formula; case; theory; remark; result
amorphous In-Zn oxide (In:Zn = 1:3); O atom (bonded to 3 In and 1 Zn at 1.98 to 2.40 Å), defect-free, quenched sample 1; r²SCAN with semicore states; "such values missed their lab check; a learned potential made the glass"; ¹⁷O NMR quadrupolar coupling parameter C_Q -0.96 MHz
Ir(110)/wz-Al0.67Sc0.33N(0001)/Ir(110) heterostructure under short-circuit conditions; 8 cation planes thick, ordered alloy with zigzag chains of the rarer cation, fcc Ir strained to fit the film, abrupt single-domain model, at the interface that the polarization points toward; r²SCAN+rVV10; not checked against measurements; "density of atomic contacts across the interface between film-side N and electrode-side Ir 6.0 per nm²; minimum distance between N in the film and Ir in the electrode 2.28 Å; average N–Ir contact length (N in the film, Ir in the electrode) 2.38 Å; density of atomic contacts across the interface between film-side Al and electrode-side Ir 19.3 per nm²; minimum distance between Al in the film and Ir in the electrode 2.47 Å; average Al–Ir contact length (Al in the film, Ir in the electrode) 2.73 Å"
clean MgO(100); reaction Mg(acac)* + Hacac(g) → Mg(acac)2* + H* (on O) at a top Mg atom (originally bonded to 5 O), lateral cell area of 1.41 nm²; r²SCAN+rVV10; "not checked against measurements; a state may be metastable; crowded by its periodic images"; energy of reaction for ligand uptake -1.33 eV
Cu5/Cu(100); lowest-energy structure found, unreacted with the surface; RPBE; "the same calculation in r2SCAN+rVV10 missed its lab check; a larger cell may hold a lower, longer shape"; "energy gain per atom on clustering of isolated adatoms (positive if clustering is favorable) 0.27 eV; E_detach (one atom to an isolated adatom) 0.30 eV; formation energy per metal atom (reference: bulk metal) 0.28 eV; per-atom atomization energy of the supported cluster, to free atoms and the bare surface 2.76 eV; energy required to break up into separate 3- and 2-atom clusters on the surface 0.41 eV"